First-principles data

Compound & Symmetry & Case & Method & Remark & Result & measured \\
\hline
Ga2O3 & Cc & (010) surface & r2SCAN+rVV10 & - & χ (semilocal DFT) 6.00 eV; ionization potential (semilocal DFT) 8.70 eV & Ga2O3 (C2/m): electron affinity 4 eV (approximate) \\
trigonal Ba1 O6 Te1 Zr1 & P$\bar{3}$1c & - & r2SCAN+rVV10 & - & magnetization M 0.00 μ_B/atom & - \\
ZrNbN & P4/nmm & - & r²SCAN & - & shear modulus G 105 GPa; modulus of elasticity in tension 271 GPa & - \\
Ba3Ti3O8 & Cmcm & neutral O vacancy & r²SCAN & - & net moment change per monovacancy (ΔM$_{vac}$) 0.02 μ_B & - \\
tetragonal N2 Ta1 Ti1 & P4/mmm & - & r2SCAN+rVV10 & - & magnetization M 0.00 μ_B/atom & - \\
orthorhombic B3 Cu2 Ir4 & Amm2 & - & r²SCAN & - & enthalpy of formation -0.21 eV per atom & - \\
rhombohedral Co3 Fe3 Si2 & R3m & (11$\bar{2}$0) facet & RPBE & on (11−20), next to Co and Fe & activation barrier E$_{a}$ for N$_{2}$(ads) dissociation calculated with the RPBE functional 2.12 eV; RPBE energy barrier for dissociative chemisorption of N$_{2}$(g) 1.75 eV; transition-state energy E$_{TS}$ for dissociative adsorption of N$_{2}$ with the RPBE functional 1.752 eV & - \\
triclinic Au1 Cd15 O8 Te8 & P1 & - & r²SCAN & - & largest site-resolved magnetic moment 0.21 μ_B; net magnetization 0.00 T; E(lowest non-FM order) − E(FM) -1 meV per magnetic atom & - \\
rhombohedral Nb8 Rh1 & R$\bar{3}$ & (0001) facet & r²SCAN & - & specific surface energy 2.55 J m-2 & - \\
tetragonal In2 O1 Y4 & I4/mmm & - & r2SCAN+rVV10 & - & density ρ 5.72 g/cm3; E$_{compound}$ − E$_{competing}$ phases 46 meV atom⁻¹; atomisation energy per atom 4.96 eV per atom; DOS at the Fermi level 0.18 per eV per atom & - \\
monoclinic C6 Hf5 Nb1 & C2/m & - & r²SCAN & - & calculated bandgap energy 0.00 eV & - \\
cubic Au1 Hg1 Lu2 & Fm$\bar{3}$m & (110) facet & BEEF-vdW, on RPBE's structures & - & E$_{ads}$(H) from BEEF-vdW -0.62 eV; BEEF-vdW-computed energy of adsorption for CO -1.06 eV; ΔE_H* − ΔE_CO* (BEEF-vdW) 0.45 eV & - \\
monoclinic Rh4 Sb3 Sn1 & Pm & neutral $\mathrm{V_{Sb}}$, at the Sb-rich extreme & r²SCAN & - & ΔE$_{f}$ 2.73 eV & - \\
tetragonal Cu1 La1 Pd2 & I4/mmm & (114) facet & r²SCAN & - & work function φ 2.99 eV & - \\
wurtzite indium arsenide & P6$_{3}$mc & (11$\bar{2}$0) facet & r2SCAN+rVV10 & - & specific surface energy 0.63 J m-2 & InAs (F-43m): surface energy 0.43 J/m² (single crystal, (110) face, indentation) \\
MgZnO2 & Pnma & - & r²SCAN & - & V/N 10.3 Å^3/atom & - \\
Mg14HgFeSi8O32 & P-1 & - & r2SCAN+U & - & bulk modulus B$_{0}$ 130 GPa & - \\
rhombohedral La3 O6 Y1 & R$\bar{3}$ & (21$\bar{3}$4) facet & r²SCAN & - & specific surface energy 0.98 J m-2 & - \\
D022 NbGa$_{3}$ & - & - & r²SCAN & - & density ρ 8.00 g/cm3; E$_{compound}$ − E$_{competing}$ phases -20 meV atom⁻¹; atomisation energy per atom 4.07 eV per atom; DOS at the Fermi level 0.15 per eV per atom & - \\
CuGaSiSe4 & I-4 & - & HSE & - & formation energy E$_{f}$ of the most favorable swap defect between two different elements 0.52 eV & - \\
trigonal S1 Sb2 Sn2 Te4 & P$\bar{3}$m1 & - & r2SCAN+rVV10 & - & shear modulus G 23 GPa; modulus of elasticity in tension 57 GPa & - \\
orthorhombic Ge1 Li2 O1 S2 & Cmc2$_{1}$ & - & r²SCAN & - & V/N 17.0 Å^3/atom & - \\
monoclinic C3 N2 Zr8 & C2/m & $\mathrm{Cu_{i}}$ & r²SCAN & - & E$_{bind}$ (single Cu interstitial) -1.63 eV; relaxation volume Ω$_{rel}$ of an interstitial copper atom 13.0 Å3; total magnetic moment of the cell with one extra Cu atom relative to the pristine cell 0.00 μ_B & - \\
monoclinic C1 Ga3 N3 Si1 & Pm & $\mathrm{Cr_{Ga}}$ & the study of a defect (r2SCAN, against HSE06's band edges) & - & defect formation energy at mid-gap under the most favorable growth conditions 1.64 eV & - \\
monoclinic Cu1 Ni2 O4 & C2/m & - & r2SCANh & - & calculated smallest direct band-gap energy E$_{g}$,dir 0.84 eV; density ρ 6.01 g/cm3; E$_{compound}$ − E$_{competing}$ phases 106 meV atom⁻¹ & - \\
monoclinic S1 Te2 Zr1 & P2$_{1}$/m & (10$\bar{1}$) facet & rev-vdW-DF2 & perhaps lowered by a distortion & specific surface energy 0.25 J m-2 & - \\
hexagonal Cu9 Dy1 Mg2 & P6$_{3}$/mmc & (10$\bar{1}$0) facet & r²SCAN & - & specific surface energy 1.41 J m-2 & - \\
orthorhombic La5 Pb2 Sb1 & Pbam & - & r2SCAN+rVV10 & - & density ρ 7.35 g/cm3; E$_{compound}$ − E$_{competing}$ phases 43 meV atom⁻¹; atomisation energy per atom 4.63 eV per atom; DOS at the Fermi level 0.63 per eV per atom & - \\
orthorhombic Cu5 Mn1 Pd2 & Pbam & - & r²SCAN & - & V/N 12.8 Å^3/atom & - \\
monoclinic La5 Mo2 O12 & C2/m & - & r²SCAN & - & calculated smallest direct band-gap energy E$_{g}$,dir 0.28 eV; bandgap calculated with spin–orbit coupling (SOC) 0.24 eV & - \\
orthorhombic P1 Ti1 V1 & Pnma & - & r²SCAN & - & bulk modulus B$_{0}$ 197 GPa & - \\
Mo3C2 & R-3c & - & r²SCAN & - & enthalpy of formation -0.07 eV per atom & Mo3C2 (phase not stated): formation enthalpy -64 kJ/mol \\